Simulation summary

Si3CGe2 (P3m1), +1.5% biaxial strain in the (0001) plane / GFN1-xTB (tight binding) / electronic density of states near the Fermi level (within about 0.2 eV): 0.050 states/eV per atom / E_strained − E_unstrained: 3.935 meV per atom / average in-plane stress (tensile positive): 2.362 GPa
NbSi4C5 (R3m) / GFN1-xTB (tight binding) / electronic density of states near the Fermi level (within about 0.2 eV): 0.434 states/eV per atom
Ti4HfN5 (I4/m), -4.5% biaxial strain parallel to (100) / rSCAN / electronic density of states near the Fermi level (within about 0.2 eV): 0.389 states/eV per atom
Co2Ni2As3P (Pmm2) / DFT-LDA / electronic density of states near the Fermi level (within about 0.2 eV): 0.618 states/eV per atom